Simulation summary

Task: estimate the CCSD(T)//PBE0-D3(BJ) result for the gas-phase reaction Rh(C2H4)2(acac) → Rh(C2H4)2 + acac (acac: acetylacetonate) (remark: not checked against measurements).
Answer: ΔH_298K of reaction 381.3 kJ mol⁻¹

Task: estimate the r2SCAN+rVV10 result for HexSH adsorbed on bare W(110) (molecular adsorbate, areal density 0.88 nm⁻²) (remark: at best metastable, as a reacted form is lower in r2SCAN+rVV10).
Answer: surface deformation energy 0.10 eV, E(adsorbate in adsorbed geometry) − E(relaxed free adsorbate) 0.08 eV, interaction energy between the distorted adsorbate and distorted surface -2.53 eV and E$_{ads}$,nl (nonlocal dispersion part of the adsorption energy) -0.68 eV